DFT results

With r2SCAN, we obtain for an O atom (bonded to 2 Ga and 1 Zn; 2.82 Å from the defect) at an O vacancy holding one H (charge +1; as H on metal; the missing O was bonded to 2 Ga and 1 Zn; nearest metals Ga at 1.7 Å, Ga at 1.9 Å, Zn at 2.3 Å, Ga at 3.6 Å and In at 3.8 Å) in low-density amorphous InGaZnO4 (4.75 g/cm³) (remark: not checked against measurements; a learned potential made the glass; without the cell's charged background, about 0.2 eV higher per unit of positive charge; with the core hole its sign may differ) an O 1s binding energy shift without final-state effects, relative to the O average in the defect-free film of 0.52 eV and an initial-state ΔBE(O 1s) vs. the same atom without the defect of 0.31 eV.